Q: What does HSE give for Ba2AgTeO6 (space group Fm-3m)?
A: The calculated band gap in one spin channel is 2.80 eV.

Task: estimate the r²SCAN result for Ho2In (space group P6_3/mmc).
Answer: imaginary dielectric function ε_2 (interband only) at 0.5 eV 24, imaginary dielectric function ε_2 (interband only) at 0.75 eV 21, imaginary dielectric function ε_2 (interband only) at 1 eV 26, imaginary dielectric function ε_2 (interband only) at 1.25 eV 31, imaginary dielectric function ε_2 (interband only) at 1.5 eV 27 and imaginary dielectric function ε_2 (interband only) at 2 eV 15